DFT results

1. polar orthorhombic (Pca21) HfO2 with Na on 6.25% of the cation sites and compensating vacancies on 4.69% of the O sites, stress-free, one quasi-random Hf30Na2O61 cell: r2SCAN (remark: not checked against measurements) orientationally averaged ε_∞ 4.52
2. Ge(111), with one H on each top Ge atom, etch step (*Ge)3Ge(NH2) + HF(g) → (*Ge)2GeF(NH2) + *GeH (HF breaking the Ge-Ge back bond), 1.25 nm² cell: transition-state theory on r²SCAN+rVV10 (remark: this method missed its lab check on barriers; a higher saddle may lie on the way; a lower path may exist) log10 of the pseudo-first-order rate constant in s⁻¹ per free site, from the gas at 1 Torr and 250 °C -12.2, log10 of the pseudo-first-order rate constant in s⁻¹ per free site, from the gas at 1 Torr and 600 °C -6.1, common logarithm of the elementary-step rate constant in s⁻¹ at 25 °C, referenced to the adsorbed state -23.9, common logarithm of the elementary-step rate constant in s⁻¹ at 250 °C, referenced to the adsorbed state -8.1, common logarithm of the elementary-step rate constant in s⁻¹ at 600 °C, referenced to the adsorbed state 0.4
3. tetragonal titanium aluminide (TiAl) (space group P4/mmm), free-standing 1.27 nm thick (110) film, 9 atomic layers thick, Al-terminated on both sides, indices refer to the four-atom unit cell: RPBE on rescaled r²SCAN geometries (remark: this method missed its lab check on elements' work functions) workfunction ϕ 4.05 eV
4. hydroxylated wz-ZnO(0001) (5.6 μ-OH nm⁻²), C atom (in C9H21O3Ti; bonded to H, O and 2 C; C-O 1.41 Å, C-C 1.52 Å; one of 2 alike) of the adsorbed product of the step O-H* + Ti(OiPr)4 → O-Ti(OiPr)3* + iPrOH, adsorbed at a surface density of 0.92 × 10¹⁴ per cm²: PBEsol ΔSCF on r²SCAN+rVV10 geometries (remark: not checked against measurements; the slab has an unscreened polarization field; the product may have lower forms) core-level C 1s binding-energy shift (relative to C bonded to H, O and 2 C in gaseous Ti(OiPr)4) -2.71 eV
5. cubic boron nitride (BN) (space group F-43m), interstitial P diffusion, path: the lowest for long-range travel, charge +1: r2SCAN (remark: a rival form or path lies close; a doubtful electronic state; not checked against measurements) E_m(ΔV/V_0 = -1.5%, hydrostatic strain) 3.933 eV, E_m(ΔV/V_0 = +1.5%, hydrostatic strain) 3.820 eV, activation energy for migration in the most favorable orientation, (001) biaxial strain of -2% 4.171 eV, activation energy for migration in the most favorable orientation, (001) biaxial strain of +2% 3.803 eV, migration energy at -1% strain under uniaxial stress along [110], most favorable orientation 3.889 eV, migration energy at +1% strain under uniaxial stress along [110], most favorable orientation 3.938 eV
6. bare TiN film surface, (100) orientation, reaction W(CO)6 → W(CO)5* + CO* (dissociative adsorption), surface supercell of 1.16 nm²: RPBE//r²SCAN+rVV10 (remark: r2SCAN+rVV10 missed its lab check on barriers; a higher saddle may lie on the way; its electronic state is in doubt; the saddle covers only a later part of the step; the saddle covers only part of the step; the saddle may be that of another motion) barrier for the reverse reaction 0.51 eV
7. α-alumina (space group R-3c), Si(Al)–O(i), charge 0, spin 1/2, about C1 symmetry, nucleus: Si with 6 O at 1.70 to 1.95 Å, part of the defect, 3.72 Å from the atom with the most spin: DD-PBE0 on HSE06 geometries (remark: this charge is never the stable one; the isotropic part lacks core polarization) ²⁹Si isotropic hf coupling (A_xx + A_yy + A_zz)/3 -12.3 MHz, ²⁹Si anisotropic hyperfine parameter b (with A∥ = a + 2b) -1.14 MHz
8. a-In–Ga–Zn–O with cation ratio In:Ga:Zn = 3:2:1, O atom (bonded to 2 In, 1 Ga and 1 Zn; 3.97 Å from the defect) at interstitial H (charge -1; as a hydroxyl; nearest metals Ga at 2.5 Å, Ga at 2.6 Å, Ga at 2.6 Å, In at 2.8 Å and In at 2.8 Å): LAK on r²SCAN geometries (remark: such values missed their lab check; a learned potential made the glass; it may ionize in a larger cell; metals trap two of the electrons, and in HSE06 such forms are almost never as stable as charge +1; includes a lasting rearrangement of the glass; the sign means little, as η is near 1) C_Q (e²qQ/h) of ¹⁷O 2.45 MHz
9. aqueous Zr-O scission with HF as the etching species (Zr(OH)3-OZr(OH)3 cluster for ZrO2), microsolvated by 4 extra waters, 1 mol/L etchant, metal binds the entering ligand first: ωB97M-V/SMD//B3LYP-D4 (remark: this method missed its lab check; includes the metal's uptake of water; the metal may hold too few waters; forms with a further bridge, which can be much lower, were left out) relative Gibbs energy of IM3 (bond unbroken, new non-aqua ligand on the metal center, separated reactants = 0, 25 °C) -89.2 kJ/mol, ΔG‡ of TS4 (Zr–O bond scission) measured from the separated reactants at 25 °C -87.1 kJ/mol, Gibbs free energy of the product complex relative to the separated reactants at 25 °C -115.7 kJ/mol
10. a-In-Zn-O (cation ratio In:Zn = 2:1), O atom (bonded to 3 In; 3.99 Å from the defect) at an O vacancy holding one H (charge -1; as H on metal; the missing O was bonded to 3 In; nearest metals In at 1.8 Å, In at 2.0 Å, In at 3.0 Å, In at 3.5 Å and Zn at 3.5 Å): HSE06 on r²SCAN geometries (remark: such values missed their lab check; a learned potential made the glass; it may ionize in a larger cell; metals trap two of the electrons, and in HSE06 such forms are almost never as stable as charge +1; includes a lasting rearrangement of the glass) C_Q (e²qQ/h) of ¹⁷O 5.82 MHz
11. rhombohedral barium titanate, Rh(Ti) defect: HSE06 zero-phonon line (ZPL) for electron capture at q = 0 2.72 eV, Franck–Condon shift for electron capture at charge 0 0.94 eV, average vibrational quantum for electron capture by a centre of charge 0 73 meV, lower bound on the Huang–Rhys factor S for electron capture in charge state 0 12.9, configuration-coordinate crossing-point barrier for electron capture by the 0 charge state 0.84 eV, emission peak energy for radiative electron capture in charge state 0 1.78 eV
12. (0001) face of β-Si3N4 carrying 6.0 Si–H and 6.0 NH per nm², etch step (*N)2(*NH)SiH + HCl(g) → (*N)(*NH)SiHCl + *NH (HCl breaking the Si-N back bond (to *N)), in-plane cell area of 1.50 nm²: transition-state theory on RPBE//r²SCAN+rVV10 (remark: r2SCAN+rVV10 missed its lab check on barriers) common logarithm of the rate in s⁻¹ per empty site for crossing the barrier from the gas at 1 Torr and 25 °C -24.2, common logarithm of the rate in s⁻¹ per empty site for crossing the barrier from the gas at 1 Torr and 250 °C -12.8, common logarithm of the rate in s⁻¹ per empty site for crossing the barrier from the gas at 1 Torr and 600 °C -6.6
13. SiCl4(ads) → SiCl3(ads) + Cl(ads) on TaSi2(10-12) (Si termination, Si precoverage 11.8 nm⁻²), A = 1.53 nm²: r²SCAN+rVV10//rev-vdW-DF2 (remark: the same calculation in rev-vdW-DF2 missed its lab check on clean surfaces' barriers; DFT didn't follow the whole path) transition-state energy relative to the adsorbed reactant 0.67 eV, E_TS relative to the gas-phase reactant 0.19 eV
14. NiAl(100)-Al surface carrying an atomic O adlayer, A = 1.0 nm²: rev-vdW-DF2 (remark: not checked against measurements; the surface itself rearranges; lies above a mixture of thinner and denser layers in rev-vdW-DF2; may be far too high, as forms that rebuild the surface were set aside) average formation energy per adsorbate with respect to O2 gas, 9.0 adsorbates/nm² -4.55 eV, average formation energy per adsorbate with respect to O2 gas, 10.0 adsorbates/nm² -4.47 eV
15. hydroxylated monoclinic HfO2(-111), with 2.3 terminal OH, 2.3 bridging OH and 2.3 H2O per nm², reaction O-H* + Hf(NEtMe)4 → O-Hf(NEtMe)3* + HNEtMe (first ligand exchange), 1.31 nm² cell: r²SCAN+rVV10 (remark: this method missed its lab check on barriers; other bonds change too; the path ends above the lowest product, and the step's own rise may be far lower) effective barrier with desorption included (largest climb from any state to a later one along the reaction path) 0.90 eV
16. oxidation of the Si–H bond in the silicon cluster model SiH(SiH3)2–H by HO2⁻ in aqueous solution, explicit solvation by 2 extra waters, 1 molar etchant, oxidation in more than one elementary step: LC-ωPBE-D3(BJ)/SMD//B3LYP-D4 (remark: this method missed its lab check) effective activation Gibbs energy at 25 °C (maximum rise above the lowest preceding minimum, reactants included) 112.2 kJ/mol, log10(k_Eyring/s⁻¹) per bond at 25 °C with 1 mol/L etchant -6.9
17. cubic yttrium oxide (space group Ia-3), Ca(Y)–Hf(Y), charge -1, spin 1/2, on the Y site with 6 O at a mean 2.28 Å and the Y site with 6 O at a mean 2.28 Å, about C1 symmetry, nucleus: Y with 6 O at 2.24 to 2.38 Å, 3.79 Å from the atom with the most spin: HSE06 (remark: hardly checked against measurements for such a metal; the orbital term is left out, and may be large; the isotropic part lacks core polarization) isotropic hyperfine constant a of yttrium-89 -21.0 MHz, Y-89 axial HFCC b (A∥ = a_iso + 2b) -2.64 MHz
18. elementary step NH3* → NH2* + H* on Rh(211) precovered with 1.7 cyclopentadienyl groups per nm², A = 1.78 nm²: harmonic transition-state theory on r²SCAN+rVV10//rev-vdW-DF2 (remark: the same calculation in rev-vdW-DF2 missed its lab check on clean surfaces' barriers; the search may have missed a lower arrangement of the layer; the slab's lower magnetic state isn't used) decadic logarithm of the forward rate coefficient in s⁻¹ at 200 °C 5.1, decadic logarithm of the forward rate coefficient in s⁻¹ at 300 °C 6.3, decadic logarithm of the forward rate coefficient in s⁻¹ at 400 °C 7.2, base-10 logarithm of the per-site reverse rate constant in s⁻¹ at 300 °C and unit coverages 1.0
19. As vacancy in the interfacial region of pseudomorphic In0.5Al0.5As on In0.5Ga0.5As(001), z = 9.5 Å into In0.5Ga0.5As, with z = 0 at interface 2, site surrounded by 2 Ga and 2 In nearest neighbours: TASK (remark: one site in one model; one charge is only metastable; the same calculation in HSE06 missed its lab check) (+3/+2) charge transition level above the VBM of In0.5Ga0.5As -0.26 eV, (+3/+1) charge transition level above the VBM of In0.5Ga0.5As -0.52 eV, (+2/+1) charge transition level above the VBM of In0.5Ga0.5As -0.78 eV
20. atomic H adsorbed on Ni-terminated δ-Ni2Si(100) (axes b < a < c) precovered with 7.6 H per nm², A = 1.05 nm²: rev-vdW-DF2 Bader charge on the adsorbate (net) -0.44 e, adsorption-induced work function shift Δφ -0.01 eV, highest adsorbate normal-mode frequency (harmonic approximation) 1540 cm-1
21. zinc blende SiGe, C(Si)–Va(Si), an ordered alloy, charge -1, Cs symmetry, local vibrational mode: the highest of 3: HSE06 at r²SCAN's lattice (remark: the ground state's spin is unsure; the cell may be too small) harmonic wavenumber for a supercell of 64 lattice sites with single-k-point sampling 547 cm-1
22. a-In–Ga–Zn–O with cation ratio In:Ga:Zn = 5:1:6, O atom (bonded to 1 In and 2 Zn; 2.74 Å from the defect) at an O vacancy holding one H (charge -1; as H on metal; the missing O was bonded to 4 In; nearest metals In at 1.5 Å, In at 2.1 Å, In at 2.2 Å, In at 2.5 Å and Zn at 3.7 Å): r2SCAN (remark: not checked against measurements; a learned potential made the glass; it may ionize in a larger cell; metals trap two of the electrons, and in HSE06 such forms are almost never as stable as charge +1; without the cell's charged background, about 0.2 eV higher per unit of positive charge; with the core hole its sign may differ) O 1s binding energy shift in the initial-state approximation, relative to the O mean in the pristine film -0.35 eV, initial-state O 1s core-level shift (CLS) from the same atom's binding energy in the pristine structure 0.31 eV
23. amorphous SiO2 with 4.1 OH per nm², band of the bend of OH bonded to Si (mixed with the Si-O stretch of OH bonded to Si; the higher in wavenumber of 2 such; one mode per cell) at the reacting site before the step O-H* + O-HfBr3* → (O)2HfBr2* + HBr (earlier: HfBr4 binds at O-H and loses Br as HBr), 1.5 nm² cell: PBEsol (remark: not checked against measurements; one small patch, and a learned potential made the glass; rough, from few k-points) in-plane IR intensity per cell (x + y) 190 km/mol
24. H_i in the interfacial region of GeO2 on Ge(110), 2.4 Å into Ge from interface 2, 2 Ge bonds at q = +1, 1 Ge bonds at q = -1: HSE06 (remark: one site in one model; this method missed its lab check) trap energy E_T − E_V for the +1/-1 transition, referenced to the Ge valence band 0.43 eV, trap depth below the Ge conduction band, +1/-1 transition 0.23 eV, E_t − E_v (+1/-1), a-GeO2 3.84 eV, trap depth below the conduction band of amorphous GeO2, +1/-1 transition 1.35 eV
25. bare cubic TaN(100), distorted, Cl atom (bonded to Ta of the surface; one of 2 alike) of reacted GeCl4 (split into Cl2Ge (on Ta) and 2 × Cl (on Ta)), coverage 0.65 per nm²: r²SCAN ΔSCF on r²SCAN+rVV10 geometries (remark: its lab check passed, but had no case like this; the thin slab distorts; the surface is metastable, as it has a lower form; the slab is probably too thin, so it may be 0.4 eV off; other products may be lower) Cl 2p3/2 binding energy (referenced to the Fermi level, calibrated to one measured line) 198.36 eV
26. interstitial Rh in amorphous LaAlO3, charge state +1, averaged over cells: r2SCAN (remark: not checked against measurements; a learned potential made the glass) migration energy barrier to a distance of 10 Å, referenced to the lowest site 2.82 eV
27. In2O3 (Ia-3) at a substitutional Bi doping level of 1.9×10²¹/cm³ (6.25% of In positions), periodic neutral impurity centers of point group -3, first coordination shell of 6 O, pristine r2SCAN lattice vectors, non-SOC calculation: r2SCAN (remark: not checked against measurements; another form is close in energy, and other methods may prefer it; one dopant per cell can't show mixed charge states) free-carrier-to-dopant ratio n_free/N_dop (carriers in host bands) 0.00
28. Ca impurity at the Sigma 3 (111) symmetric tilt boundary about [1-10] in bcc Mo, solute on the Mo site 2.9 Å away from the interface plane, boundary area of 0.69 nm² per solute atom: r2SCAN (remark: this method missed its lab check) solute binding energy relative to a substitutional site in bulk Mo, negative if bound 0.17 eV
29. a-In-Ga-O (cation ratio In:Ga = 3:1), Ga atom (bonded to 5 O at 1.85 to 2.05 Å), sample 5, generated by quenching, no defect introduced: LAK on r²SCAN geometries (remark: such values missed their lab check; a learned potential made the glass; the sign means little, as η is near 1) quadrupole interaction constant C_Q of the ⁷¹Ga nucleus 6.2 MHz
30. Si(110) with a monolayer of H (one on each outermost Si atom), etch step H2O2(g) → H2O (near the surface, with no covalent bond to it) + O (on the site's own Si and its neighbour H), with the surface's Si-H (the named bond) parted (the first reaction of H2O2 near the Si-H end group's bond of (*Si)(*SiH)2SiH), in-plane cell area of 1.25 nm²: HSE06-D3(BJ)//r²SCAN+rVV10 with a ωB97M-V cluster correction (remark: not checked against measurements) adsorption energy E_ads before reaction (negative = exothermic) -0.17 eV, energy of the product state with respect to the non-interacting reactants -4.48 eV
31. F adsorbed on Si-terminated ZrSi2(021), axes c < a < b, the most weakly bound atom of an adsorbed layer of 4.9 F atoms/nm² (3 per cell), with the others left on the surface, most stable site: rev-vdW-DF2 height of F relative to the top atomic plane of the clean surface 1.70 Å, shortest F–Si distance 1.65 Å, nearest-neighbor F–F distance between this atom and the rest of the layer 4.41 Å, QTAIM charge of F -0.86 e
32. gas-phase reaction HfCpCl3 + Si(OH)(NH2)3 → Hf(OSi(NH2)3)CpCl2 + HCl, second reactant: a molecular model of a silanol on nitride; surface modeled: silicon nitride: ωB97X-D3(BJ) (remark: the new group bends back onto the metal, which a surface may not allow) molar reaction entropy Δ_rS at T = 298 K and p = 1 bar -67.4 J/(mol K), ΔZPVE from reactants to products -5.2 kJ/mol